Computed values

rutile GeO2 [P42/mnm], Mo on Ge's site, in its lowest form at each charge
functional: r2SCAN
remark: not checked against measurements
E(1+/2+) - E_VBM: 0.06 eV
∂(ε(+2/+1) − E_VBM)/∂P: -9 meV/GPa
pressure dependence of the (+2/+1) level depth below EC, d(EC − ET)/dP: 60 meV/GPa

V_Cl in free-standing monolayer BiOCl
functional: r2SCAN+rVV10 + spin-orbit coupling
remark: such values missed their lab check
E(2-/1-) - E_VBM: 3.30 eV
E_CBM - E(2-/1-): -0.46 eV
defect level ε(-1/-2) with respect to the vacuum level: -4.43 eV
E(1-/1+) - E_VBM: 2.67 eV
E_CBM - E(1-/1+): 0.17 eV
defect level ε(+1/-1) with respect to the vacuum level: -5.06 eV

α-quartz SiO2 [P3_221], zinc-for-silicon substitution, most stable geometry for each charge state
functional: HSEsol
remark: not checked against measurements
E(2-/1-) - E_VBM: 3.22 eV
∂(ε(-1/-2) − E_VBM)/∂P: -2 meV/GPa
pressure dependence of the (-1/-2) level depth below EC, d(EC − ET)/dP: 106 meV/GPa

H_Se in free-standing monolayer InSe
functional: HSE06
remark: such values missed their lab check
E(0/1+) - E_VBM: 1.38 eV
E_CBM - E(0/1+): 0.89 eV
defect level ε(+1/0) with respect to the vacuum level: -5.05 eV
E(1-/0) - E_VBM: 1.65 eV
E_CBM - E(1-/0): 0.62 eV
defect level ε(0/-1) with respect to the vacuum level: -4.79 eV

Ga on B's site in free-standing monolayer h-BN
functional: r2SCAN+rVV10 + spin-orbit coupling
remark: such values missed their lab check
E(1-/0) - E_VBM: 3.77 eV
defect level ε(0/-1) with respect to the vacuum level: -2.27 eV

4H-SiC [P63mc], W on Si's site, in its lowest form at each charge
functional: HSE06
remark: not checked against measurements
E(0/1+) - E_VBM: 1.68 eV
∂(ε(+1/0) − E_VBM)/∂P: 9 meV/GPa
pressure dependence of the (+1/0) level depth below EC, d(EC − ET)/dP: -6 meV/GPa
measured: SiC (4H, P63mc): defect level below the conduction band 1.45 eV (for W, deep donor (+/0), approximate optical photoionization threshold, photo-induced absorption threshold)

hexagonal GaN, gallium monovacancy, most stable geometry for each charge state
functional: r2SCAN
remark: the spin is unsure; not checked against measurements
E(0/1+) - E_VBM: 0.02 eV
∂(ε(+1/0) − E_VBM)/∂P: -21 meV/GPa
pressure dependence of the (+1/0) level depth below EC, d(EC − ET)/dP: 56 meV/GPa

anatase TiO2, platinum-for-titanium substitution
functional: DD-RSH-CAM
remark: spin-orbit coupling matters here, and is left out; less sure for a partly filled d or f shell; a charge may not be stable
E(2+/3+) - E_VBM: 1.38 eV
E_CBM - E(2+/3+): 3.28 eV
E(1-/0) - E_VBM: 3.84 eV
E_CBM - E(1-/0): 0.82 eV
E(2-/1-) - E_VBM: 3.84 eV
E_CBM - E(2-/1-): 0.82 eV

cubic Sc2O3, hydrogen at an interstitial site, most stable geometry for each charge state
functional: r2SCAN
remark: not checked against measurements
E(1-/1+) - E_VBM: 2.96 eV
∂(ε(+1/-1) − E_VBM)/∂P: 3 meV/GPa
pressure dependence of the (+1/-1) level depth below EC, d(EC − ET)/dP: 5 meV/GPa

zinc-blende ZnSe [F-43m], interstitial Mg
functional: r2SCAN with HSE06 band edges + a hydrogenic model with r2SCAN's band mass
remark: a lower state may be missing; the host's gap may be too narrow
E(1+/2+) - E_VBM: 2.34 eV
E_CBM - E(1+/2+): 0.08 eV
E(0/1+) - E_VBM: 2.40 eV
E_CBM - E(0/1+): 0.02 eV

Mo_Zr defect in a free-standing 1T-ZrSe2 monolayer
functional: HSE06
remark: the defect holds the carrier little better than the perfect sheet does; such values missed their lab check
E(1+/2+) - E_VBM: -0.43 eV
E_CBM - E(1+/2+): 1.63 eV
defect level ε(+2/+1) with respect to the vacuum level: -6.61 eV

Si2ON2 [Cmc21], interstitial Mn
functional: r2SCAN with HSE06 band edges
remark: a lower state may be missing; less sure for a partly filled d or f shell; an unsure finite-size correction; a charge may not be stable; the host's gap may be too narrow
E(3-/2-) - E_VBM: 6.04 eV
E_CBM - E(3-/2-): 0.58 eV

tetragonal BaTiO3 [P4mm], chlorine at an interstitial site
functional: r2SCAN with HSE06 band edges
remark: the perfect host is probably unstable at 0 K; a lower state may be missing; the guest may have taken a host atom's site; the host's gap is unsure; the carriers probably lie mostly on the host's atoms
E(1-/1+) - E_VBM: 2.33 eV
E_CBM - E(1-/1+): 0.97 eV

InGaZnO4 [P2/m], Li on Zn's site, with its cations ordered, in its lowest form at each charge
functional: HSE06
remark: not checked against measurements
E(0/1+) - E_VBM: 0.23 eV
∂(ε(+1/0) − E_VBM)/∂P: -20 meV/GPa
pressure dependence of the (+1/0) level depth below EC, d(EC − ET)/dP: 43 meV/GPa

diamond cubic Si [Fd-3m], hydrogen substitutional
functional: r2SCAN with HSE06 band edges
remark: this method missed its lab check
E(1-/0) - E_VBM: 0.91 eV
E_CBM - E(1-/0): 0.23 eV
measured: Si (Fd-3m): defect level below the conduction band 0.6 eV (for H, acceptor, H0/H- transition, isolated monatomic hydrogen, approximate, capacitance transient)

Al_Se in free-standing monolayer 2H-MoSe2
functional: r2SCAN+rVV10
remark: such values missed their lab check
E(0/1+) - E_VBM: 0.00 eV
E_CBM - E(0/1+): 1.57 eV
defect level ε(+1/0) with respect to the vacuum level: -5.58 eV
E(1-/0) - E_VBM: 0.88 eV
E_CBM - E(1-/0): 0.69 eV
defect level ε(0/-1) with respect to the vacuum level: -4.70 eV

rhombohedral AlF3, titanium at an interstitial site
functional: HSE06
remark: a lower state may be missing; less sure for a partly filled d or f shell; the host's gap may be too narrow; this method missed its lab check
E(2+/3+) - E_VBM: 3.60 eV
E_CBM - E(2+/3+): 6.94 eV
E(1+/2+) - E_VBM: 7.93 eV
E_CBM - E(1+/2+): 2.60 eV
E(0/1+) - E_VBM: 8.24 eV
E_CBM - E(0/1+): 2.30 eV

cubic Y2O3, zirconium-for-yttrium substitution, most stable geometry for each charge state
functional: DD-r2SCAN
remark: its two charges lie on unlike sites or axes; not checked against measurements
E(0/1+) - E_VBM: 5.86 eV
∂(ε(+1/0) − E_VBM)/∂P: 16 meV/GPa
pressure dependence of the (+1/0) level depth below EC, d(EC − ET)/dP: 13 meV/GPa

monoclinic InAl7N8 [Cm], nickel-for-aluminum substitution, ordered alloy, Wyckoff position 2a, coordinated by 4 N at an average distance of 1.91 Å
functional: r2SCAN with HSE06 band edges
remark: not converged with the cell's size; less sure for a partly filled d or f shell; a charge may not be stable; the host's gap may be too narrow; this method missed its lab check
E(1+/2+) - E_VBM: 0.00 eV
E_CBM - E(1+/2+): 4.53 eV

m-ZrO2, molybdenum-for-zirconium substitution, M_tot = 1 μ_B at q = +1, M_tot = 2 μ_B at q = 0
functional: DD-r2SCAN
E(0/1+) - E_VBM: 2.90 eV
E_CBM - E(0/1+): 3.11 eV

cubic MgO [Fm-3m], iron at an interstitial site
functional: r2SCAN with HSE06 band edges
remark: a lower state may be missing; less sure for a partly filled d or f shell; the host's gap may be too narrow
E(1+/2+) - E_VBM: 3.47 eV
E_CBM - E(1+/2+): 3.07 eV
E(0/1+) - E_VBM: 5.24 eV
E_CBM - E(0/1+): 1.29 eV

monoclinic GaAl7N8 [Cm], chlorine at an interstitial site, chemically ordered alloy
functional: G0W0@r2SCAN + r2SCAN relaxation energies
remark: a lower state may be missing; the host's gap may be too narrow; not converged with the cell's size; not checked against measurements
E(1-/1+) - E_VBM: 3.47 eV

rhombohedral YOF [R-3m], Si on O's site
functional: G0W0@r2SCAN + r2SCAN relaxation energies
remark: the host's gap may be too narrow; not converged with the cell's size; not checked against measurements
E(1+/2+) - E_VBM: 4.77 eV

monoclinic Ga2O3, fluorine-for-oxygen substitution paired with a magnesium-for-gallium substitution, most stable geometry for each charge state
functional: DD-r2SCAN
remark: not checked against measurements
E(0/1+) - E_VBM: 1.25 eV
∂(ε(+1/0) − E_VBM)/∂P: -9 meV/GPa
pressure dependence of the (+1/0) level depth below EC, d(EC − ET)/dP: 53 meV/GPa

single F atom adsorbed on free-standing puckered SnS monolayer
functional: HSE06
remark: such values missed their lab check
E(1-/1+) - E_VBM: 0.93 eV
E_CBM - E(1-/1+): 1.30 eV
defect level ε(+1/-1) with respect to the vacuum level: -4.28 eV

orthorhombic HfO2 [Pca2_1], lutetium-for-hafnium substitution, M_tot = 2 μ_B at q = +1, M_tot = 1 μ_B at q = 0
functional: HSE06
remark: the same atoms are lower as another defect; the host itself traps this carrier about as well
E(0/1+) - E_VBM: 0.45 eV
E_CBM - E(0/1+): 5.64 eV

monoclinic HfZrO4 [Pc], aluminum-for-zirconium substitution paired with an oxygen monovacancy, ordered alloy, ground-state structure in each charge state
functional: HSE06
remark: not checked against measurements
E(1-/0) - E_VBM: 4.37 eV
∂(ε(0/-1) − E_VBM)/∂P: 6 meV/GPa
pressure dependence of the (0/-1) level depth below EC, d(EC − ET)/dP: 5 meV/GPa

beta-Si3N4, cadmium-for-silicon substitution, M_tot = 1 μ_B at q = -1, M_tot = 0 μ_B at q = -2
functional: HSE06
E(2-/1-) - E_VBM: 1.44 eV
E_CBM - E(2-/1-): 4.32 eV

tetragonal GeSi3 [P-4m2], tellurium-for-germanium substitution, chemically ordered alloy
functional: r2SCAN with HSE06 band edges
remark: a charge may not be stable; this method missed its lab check
E(1+/2+) - E_VBM: 0.63 eV
E_CBM - E(1+/2+): 0.30 eV

an adatom of Hf on free-standing monolayer 1T-PtSe2
functional: HSE06
remark: the same atoms are lower as another defect; such values missed their lab check
E(0/1+) - E_VBM: 0.20 eV
E_CBM - E(0/1+): 1.78 eV
defect level ε(+1/0) with respect to the vacuum level: -5.93 eV

In_Sn defect in a free-standing 1T-SnS2 monolayer
functional: HSE06
remark: such values missed their lab check
E(1-/1+) - E_VBM: 0.94 eV
E_CBM - E(1-/1+): 1.58 eV
defect level ε(+1/-1) with respect to the vacuum level: -6.50 eV

bixbyite In2O3, bromine-for-oxygen substitution
functional: DD-RSH-CAM + a hydrogenic model with r2SCAN's band mass
remark: the host's gap may be too wide; this method missed its lab check
E(0/1+) - E_VBM: 3.65 eV
E_CBM - E(0/1+): 0.03 eV